Computed values

Within DFT-r2SCAN, orthorhombic BaPbSn2O6 (barium lead tin oxide) (space group Pmm2) is found to have a calculated band gap of 1.77 eV.
Within DFT-HSE06, orthorhombic ordered W0.25Mo0.75O2 (space group Immm) (same cell size and shape as WTi3O8) is found to have a calculated band gap of 0.00 eV.
orthorhombic Hg2AgSb (mercury silver antimonide) (space group Amm2) was studied in MS-PBEl, where its calculated band gap equals 0.00 eV.
Within DFT-HSE06, triclinic Ca4TiN4 (calcium titanium nitride) (space group P-1) (-2% strain applied along the [001] axis) is found to have a calculated band gap of 2.52 eV.
orthorhombic KBa2BiO5 (potassium barium bismuth oxide) (space group Immm) (-0.5% (010) biaxial strain) was studied in DFT-PBEsol, where its calculated band gap equals 1.61 eV.
Within DFT-PBEsol, HgBe4S3Se2 (space group Imm2) is found to have a calculated band gap of 1.87 eV.
rhombohedral BiHg2SbO6 (space group R-3) was studied in DFT-HSE06, where its calculated band gap equals 2.35 eV.
Cr2P (space group Fm-3m) was studied in DFT-HSE06, where its calculated band gap equals 0.00 eV.
Within DFT-r2SCAN, Co2Al3 (space group P-3m1) (-1% biaxial strain in the (11-20) plane) is found to have a calculated band gap of 0.00 eV.
Within r2SCAN+D3(BJ), As4Te3S3 (space group Cm) (+2.4% biaxial strain in the (001) plane, other dimensions held) is found to have a calculated band gap of 0.68 eV.
trigonal Sr3MgFe2O9 (strontium magnesium iron oxide) (space group P-3m1) was studied in DFT-HSE06, where its calculated band gap equals 1.19 eV.
triclinic C14H14N4O6 (space group P-1) was studied in SOGGA, where its calculated band gap equals 1.83 eV.
Within DFT-HSE06, tetragonal Mn2Ir4TlAl intermetallic (space group P4/mmm) (remark: not the ground state) is found to have a calculated band gap of 0.00 eV.
Within DFT-HSE06, triclinic Cu3AgPb2Te6 (copper silver lead telluride) (space group P1) (ε = +3% along [001], all other strain components zero) is found to have a calculated band gap of 0.00 eV.
Within sX-LDA, tetragonal oxygen (space group P4_2/mnm) (under an applied pressure of 6 GPa) is found to have a calculated band gap of 4.37 eV.
Within DFT-HSE06, hexagonal Ti4Al3 intermetallic (space group P6/mmm) (-1% strain applied along the [11-20] axis) is found to have a calculated band gap of 0.00 eV.